First-principles data

Cd2TeS [P-4m2] by r2SCAN and r2SCAN+rVV10 => electronic contribution to the dielectric constant 6.67, lattice contribution to the permittivity ε_latt 3.49, refractive index n 2.58, optical birefringence 0.014, below-bandgap Fresnel reflectance 0.195, clamped-ion polarisability 18.4 Å³ per formula unit